Computed values

Within HSE06, K replacing Zn in cubic MgZn7Se8 [F-43m] (chemically ordered alloy, 4b site, 4 Se neighbors, mean bond length 2.47 Å) is found to have a minimum K–Se interatomic distance in charge state +1 of 2.90 angstrom, an off-centre displacement of the K atom at charge +1 of 1.77 angstrom, a minimum K–Se interatomic distance in charge state 0 of 2.88 angstrom, an off-centre displacement of the K atom at charge 0 of 0.65 angstrom, a minimum K–Se interatomic distance in charge state -1 of 2.87 angstrom and an off-centre displacement of the K atom at charge -1 of 0.21 angstrom.